Computed values

formula  case  method  remark  result
reaction chd* → cyclo[CH2CHCHCHCHCH]* + H* on Rh(111) precovered with 1.3 hfac per nm²  1.57 nm² cell, chd: 1,3-cyclohexadiene, hfac: hexafluoroacetylacetonate  harmonic transition-state theory on optB88-vdW//rev-vdW-DF2  the same calculation in rev-vdW-DF2 missed its lab check on clean surfaces' barriers; may be too fast, as any rise to the separated fragments isn't counted  200 °C forward rate constant, log10(k/s⁻¹) 10.4; 300 °C forward rate constant, log10(k/s⁻¹) 10.9; 400 °C forward rate constant, log10(k/s⁻¹) 11.3
the reaction CHCHCCH* → CHCCHC* + H* on Ir(100)  -  harmonic transition-state theory on r²SCAN+rVV10//rev-vdW-DF2  the same calculation in rev-vdW-DF2 missed its lab check on barriers  200 °C forward rate constant, log10(k/s⁻¹) 5.6; 300 °C forward rate constant, log10(k/s⁻¹) 6.9; 400 °C forward rate constant, log10(k/s⁻¹) 7.9; log10 of the reverse rate constant in s⁻¹ at 300 °C, per site at unit coverages 6.4
Al(C2H5)Cl2* → Al(C2H5)Cl* + Cl* step on a θ-CuAl2(101) slab with mixed Al/Cu termination  -  harmonic transition-state theory on rev-vdW-DF2  this method missed its lab check on barriers  200 °C forward rate constant, log10(k/s⁻¹) 12.1; 300 °C forward rate constant, log10(k/s⁻¹) 12.3; 400 °C forward rate constant, log10(k/s⁻¹) 12.3; log10 of the reverse rate constant in s⁻¹ at 300 °C, per site at unit coverages 12.4; log10 γ at 300 °C, γ = reaction probability per gas-surface collision 0.0
RuCl2(CO)3* → RuCl2(CO)2* + CO* on NH-precovered Ru(0001) (7.9 NH/nm²)  periodic surface cell of 1.02 square nanometres  harmonic transition-state theory on rev-vdW-DF2  this method missed its lab check on clean surfaces' barriers; the layer rearranges into a higher form than its reference, and a lower one may exist; the barrier may be too high, as the path starts above the reactants' lowest state; may be too fast, as any rise to the separated fragments isn't counted  200 °C forward rate constant, log10(k/s⁻¹) 8.6; 300 °C forward rate constant, log10(k/s⁻¹) 9.4; 400 °C forward rate constant, log10(k/s⁻¹) 9.9
reaction Al(N(CH3)2)3* → Al(N(CH3)2)2* + N(CH3)2* on Al/Ni-terminated NiAl(110) precovered with 4.3 N(CH3)2 per nm²  periodic surface cell of 1.64 square nanometres  harmonic transition-state theory on r²SCAN+rVV10//rev-vdW-DF2  the same calculation in rev-vdW-DF2 missed its lab check on clean surfaces' barriers; the barrier may be far too high, as the path may not begin at the reactant's lowest pose; the saddle has no imaginary mode on a rigid slab; the layer rearranges into a higher form than its reference, and a lower one may exist; the search may have missed a lower arrangement of the layer; may be too fast, as any rise to the separated fragments isn't counted  200 °C forward rate constant, log10(k/s⁻¹) -16.0; 300 °C forward rate constant, log10(k/s⁻¹) -11.9; 400 °C forward rate constant, log10(k/s⁻¹) -8.9; log10 of the reactive sticking coefficient at 300 °C, neglecting site blocking by the layer -23.1
the reaction SiCl2F* → SiCl2* + F* on Co/Si-terminated CoSi2(110)  -  harmonic transition-state theory on optB88-vdW//rev-vdW-DF2  the same calculation in rev-vdW-DF2 missed its lab check on barriers  200 °C forward rate constant, log10(k/s⁻¹) 7.9; 300 °C forward rate constant, log10(k/s⁻¹) 8.7; 400 °C forward rate constant, log10(k/s⁻¹) 9.3; log10 of the reverse rate constant in s⁻¹ at 300 °C, per site at unit coverages 10.7
the reaction POF3* → PF3* + O* on Pt(111)  -  harmonic transition-state theory on r²SCAN+rVV10//rev-vdW-DF2  the same calculation in rev-vdW-DF2 missed its lab check on barriers; the barrier may be too low, as DFT didn't follow the whole path  200 °C forward rate constant, log10(k/s⁻¹) 5.3; 300 °C forward rate constant, log10(k/s⁻¹) 6.3; 400 °C forward rate constant, log10(k/s⁻¹) 7.0; log10 of the reverse rate constant in s⁻¹ at 300 °C, per site at unit coverages 5.6; log10 γ at 300 °C, γ = reaction probability per gas-surface collision -5.3
dissociation of adsorbed CH3CHCH into CH2CHCH* and H* on Si-terminated Mo5Si3(110)  -  harmonic transition-state theory on r²SCAN+rVV10//rev-vdW-DF2  the same calculation in rev-vdW-DF2 missed its lab check on barriers; a much lower path may exist  200 °C forward rate constant, log10(k/s⁻¹) 1.6; 300 °C forward rate constant, log10(k/s⁻¹) 3.4; 400 °C forward rate constant, log10(k/s⁻¹) 4.7; log10 of the reverse rate constant in s⁻¹ at 300 °C, per site at unit coverages 2.2
dissociation of adsorbed AlHCl2 into AlCl2* and H* on Al-terminated Ni2Al3(10-11)  -  harmonic transition-state theory on RPBE//rev-vdW-DF2  -  200 °C forward rate constant, log10(k/s⁻¹) 9.5; 300 °C forward rate constant, log10(k/s⁻¹) 10.2; 400 °C forward rate constant, log10(k/s⁻¹) 10.6; log10 of the reverse rate constant in s⁻¹ at 300 °C, per site at unit coverages 9.7; log10 γ at 300 °C, γ = reaction probability per gas-surface collision 0.0
MoOCl4* → MoCl4* + O* on the Si-terminated tetragonal MoSi2(112) surface with 6.5 CH3/nm² preadsorbed  periodic surface cell of 1.24 square nanometres  harmonic transition-state theory on RPBE//rev-vdW-DF2  the surface itself rearranges; the layer rearranges into a higher form than its reference, and a lower one may exist; an adsorbed state may be short-lived; the layer has a lower arrangement that the search missed; the saddle has no imaginary mode on a rigid slab; may include a further rebuilding of the surface; may be too fast, as any rise to the separated fragments isn't counted; the reactant is unbound in this method, so this means little  200 °C forward rate constant, log10(k/s⁻¹) 4.6; 300 °C forward rate constant, log10(k/s⁻¹) 6.2; 400 °C forward rate constant, log10(k/s⁻¹) 7.4
the reaction CH3OH* → CH3O* + H* on Mo(321) precovered with 9.0 CO per nm²  1.11 nm² cell  harmonic transition-state theory on r²SCAN+rVV10//rev-vdW-DF2  the same calculation in rev-vdW-DF2 missed its lab check on clean surfaces' barriers; the layer has a lower arrangement that the search missed; the layer rearranges into a higher form than its reference, and a lower one may exist; the search may have missed a lower arrangement of the layer  200 °C forward rate constant, log10(k/s⁻¹) 6.4; 300 °C forward rate constant, log10(k/s⁻¹) 7.6; 400 °C forward rate constant, log10(k/s⁻¹) 8.5
elementary step H2* → 2 H* on the Al-terminated (100) surface of RuAl bearing 14.9 preadsorbed Al per nm²  periodic surface cell of 1.07 square nanometres  harmonic transition-state theory on rev-vdW-DF2  this method missed its lab check on clean surfaces' barriers; the layer is metastable  200 °C forward rate constant, log10(k/s⁻¹) 4.3; 300 °C forward rate constant, log10(k/s⁻¹) 5.2; 400 °C forward rate constant, log10(k/s⁻¹) 5.9; log10 of the reverse rate constant in s⁻¹ at 300 °C, per site at unit coverages 5.7; log10 γ at 300 °C, γ = reaction probability per gas-surface collision -6.2